At the HSE06 level, In₂VCS (space group P-6m2) shows a magnetic moment of 0.20 μ_B/atom. According to LDA, Mn2HgCd (space group Fm-3m) (+1.2% uniaxial strain along [111]) has a magnetic moment of 0.00 μ_B/atom. At the HSE06 level, GdOBr (space group P4/nmm) (-1% biaxial strain in the (001) plane) shows a magnetic moment of 2.33 μ_B/atom. According to LDA (VWN), MnFe₂Pd₄Pt₅ (space group Pmm2) has a magnetic moment of 1.07 μ_B/atom. According to PBE+U, Ba₄AuMnO₆ (space group Cmcm) has a magnetic moment of 0.33 μ_B/atom. According to SCAN, Ni₃Co₄ (space group I4/mmm) has a magnetic moment of 1.34 μ_B/atom. According to PBE, DyBi₂O₄Cl (space group P4/mmm) has a magnetic moment of 0.63 μ_B/atom. At the PBEsol level, CrCdSTe (space group P3m1) (+0.5% uniaxial strain along [1-100]) shows a magnetic moment of 0.86 μ_B/atom. At the PBE level, CsNiI₃ (space group P6₃/mmc) shows a magnetic moment of 0.00 μ_B/atom. According to r²SCAN+rVV10, VOCl (space group Pmmn) (+1.5% biaxial strain in the (001) plane) has a magnetic moment of 0.67 μ_B/atom. At the WC level, CoAg (space group Pm-3m) shows a magnetic moment of 0.85 μ_B/atom. According to PBE, ordered W₀.₅Mo₀.₅CoAl₂ (space group Pmm2) (-0.5% biaxial strain in the (001) plane) (remark: not the ground state) has a magnetic moment of 0.13 μ_B/atom. According to r²SCAN, Ag₃CoO₃ (space group P4₂/mnm) has a magnetic moment of 0.00 μ_B/atom. According to r²SCAN, CoTeO4 (space group P21/c) has a magnetic moment of 0.00 μ_B/atom. At the r²SCAN level, Li₂CuW₂O₈ (space group P-1) (+3% uniaxial strain along [100]) shows a magnetic moment of 0.08 μ_B/atom. At the PW91 level, LiMnBi₂ (space group P4/nmm) (remark: not the ground state) shows a magnetic moment of 0.80 μ_B/atom.